Simulation summary

r²SCAN gives the (102) surface of Ca₄GeSi₃N₈ (P4̄) a surface energy of 1.80 J/m^2.
r2SCAN+rVV10 gives the (112) surface of Ta3W4GeSi13 (I4mm) a surface energy of 2.67 J/m^2.
a thermal average over PBEsol's bands (fitted to HSE06's) gives gallium vanadate (Cmcm) (carriers: holes) a HSE06 hole conductivity mass m*_cond of 1.808 m₀.
PBEsol predicts that the (411) surface of Be2Ga2O5 (Ima2) (remark: may be polar) has a surface energy of 1.12 J/m^2.
r²SCAN gives Al3AsS3 (Cm) a calculated density of 2.66 g/cc, an energy relative to the most stable decomposition products of 29 meV/atom and a cohesive energy of 4.25 eV/atom.
r2SCAN+rVV10 gives Sr2PaP3 (C2/c) a total (electronic + ionic) dielectric constant of 29.5.
r2SCAN+rVV10 predicts that LiHf4Te8 (C2/m) has a minimum plasma energy over polarizations of 0.97 eV, a median-to-maximum ratio of the plasma frequencies along the three principal axes of 1, a solar absorptivity of a planar surface of 62 %, a T_vis (daylight, 200 nm thick film) of 0.00 %, a −Re(ε)/Im(ε) at a wavelength of 555 nm of 0.00 and a reflectance at 555 nm of 40 %.
r²SCAN predicts that Al2SeO6 (P321) has a formation enthalpy of -2.09 eV/atom.
r2SCAN+D4 gives the (0001) surface of CdS₂ (P6₃/mmc) a surface energy of 0.14 J/m^2.
r²SCAN gives Tb₂Fe₃Al (P6₃/mmc) an atomic volume of 17.4 Å³/atom.
r2SCAN+rVV10 predicts that SrSe₃ (P4/n) has an atomic volume of 25.7 Å³/atom.
an index that was given by hand predicts that Gd5Zn2As3O5 (P3m1) (gap: HSE06, wavelength: 248, period: 100, width: 30, height: 150) (remark: with an index that was given by hand) has a wire-grid polarisation extinction ratio for 248 nm light of 56.6 dB, a transmittance of the wire-grid polariser at a wavelength of 248 nm of 40 %, a n_film(248 nm) of 2.81 and a film extinction coefficient at 248 nm of 1.64.
Boltzmann equation in the hybrid HSE06, with Al's mass set to 69.7 predicts that HgAl₂SnP₄ (I4̄) (temperature: 300, grain: 50, mass of: Al, mass: 69.7) has a relative coherence contribution to the lattice thermal conductivity at room temperature (BTE, HSE06, mass of one element modified) of 0.39 %, a proportion of heat-carrying phonon scattering due to 4-phonon interactions at room temperature (Peierls-Boltzmann equation, HSE06 hybrid functional, one element assigned a different mass) of 16.0 %, a κL-weighted median phonon MFP at room temperature (HSE06 BTE, one element's atomic mass modified) of 234.2 nm, a κ_lat(300 K) along the a axis from the BTE with HSE06 force constants and mass substitution on one element of 12.84 W m⁻¹ K⁻¹, a κL along b at room temperature (BTE, HSE06, one element's mass modified) of 12.84 W m⁻¹ K⁻¹ and a HSE06 phonon thermal conductivity in the c direction at room temperature from the Boltzmann transport equation with the mass of one atomic species changed of 11.24 W m⁻¹ K⁻¹.
HSE06, on the structure from r2SCAN, of the electrons alone, at long wavelengths gives calcium titanate (R3̄) a HSE06-calculated refractive-index anisotropy Δn of 0.198 and a refractive index n (HSE06) of 2.015. Experimentally, CaTiO3 (perovskite, Pnma) has a size of the birefringence of 0.017 (at 589 nm) and a refractive index of 2.34 (at 589 nm).
r2SCAN+rVV10 gives PbGeTe2 (R3m) a calculated density of 7.28 g/cc, an energy relative to the most stable decomposition products of 49 meV/atom and a cohesive energy of 3.27 eV/atom.
r2SCAN+rVV10 predicts that Mo₄C₁₅O₄N₃Cl₈ (Amm2) (remark: the magnetic order is undecided) has a net magnetization of 0.02 Bohr magnetons per atom.
r2SCAN+rVV10 predicts that PbYBiZrO₆ (P2/c) has a formation enthalpy of -2.67 eV/atom.
HSE06 predicts that Cs₄Hg₃Zn₃Ge₂Se₁₂ (C2) has a calculated minimum direct band gap of 1.71 eV.
HSE06 gives CuHg2AlTe4 (P2221) a calculated energy band gap of 0.83 eV.
Boltzmann equation in r2SCAN gives Be₃SiAs₂Te₂ (P4̄m2) (temperature: 300) a mean relative phonon linewidth at room temperature (BTE, r2SCAN) of 0.23 % and a coherence fraction κC/(κP + κC) at room temperature from r2SCAN BTE calculations of 0.27 %.
r²SCAN predicts that aluminum vanadate (C2/m) has an atomic volume of 10.6 Å³/atom.
r2SCAN+U predicts that CuVO₃ (R3c) has a formation enthalpy of -1.74 eV/atom.
r²SCAN gives ScHf₃B₂BiS (P3m1) a calculated density of 9.86 g/cc, an energy relative to the most stable decomposition products of 144 meV/atom, a cohesive energy of 6.03 eV/atom and an electronic density of states at the Fermi level N(EF) of 0.32 per eV per atom.
PBEsol predicts that YZrRh (Pnma) has a calculated energy band gap of 0.00 eV.
r2SCAN's bands with HSE06's correction to the gap (with spin-orbit coupling) predicts that NaAlSn5 (P1) (temperature: 900, carriers: holes, doping: 19) has a calculated band-gap energy (incl. SOC) of 0.77 eV.
HSE06 predicts that MgNb₂O₄ (Pnnm) has a calculated minimum direct band gap of 2.28 eV, a calculated band-gap energy (incl. SOC) of 2.18 eV, a calculated density of 5.89 g/cc and an energy relative to the most stable decomposition products of -8 meV/atom.
r²SCAN gives the (10-1) surface of Nb5TcNi2B6 (Cm) (no spin) a surface energy of 3.00 J/m^2.
Boltzmann equation in r2SCAN+rVV10 gives sulvanite-type copper vanadium telluride (temperature: 300) a r2SCAN BTE lattice thermal conductivity at room temperature, averaged over x, y and z of 6.91 W m⁻¹ K⁻¹, a 300 K lattice thermal conductivity (LTC) in the lowest-κ direction from r2SCAN Boltzmann transport calculations of 6.91 W m⁻¹ K⁻¹, a κL anisotropy (max/min) at room temperature from the r²SCAN phonon BTE of 1.00, a mean relative phonon linewidth at room temperature (BTE, r2SCAN) of 0.75 % and a coherence fraction κC/(κP + κC) at room temperature from r2SCAN BTE calculations of 0.74 %.
r²SCAN predicts that the (112̄2) surface of ZrTa₄N₆ (P6₃22) has a surface energy of 2.36 J/m^2.
r²SCAN predicts that Rh₂B (P4₂/mnm) has a R(58.4 nm) from TDDFT of 21.4 %, a R(30.4 nm) from TDDFT of 2.13 %, an absorption length at 58.4 nm (TDDFT) of 5.4 nm and an absorption length at 30.4 nm (TDDFT) of 11.4 nm.
r2SCAN+U gives barium cuprate (Cmcm) a shear elastic modulus of 36 GPa and a Young's modulus of 95 GPa.
r²SCAN predicts that the (301) surface of Co₃PtGa₄ (P4/mmm) has a surface energy of 1.45 J/m^2.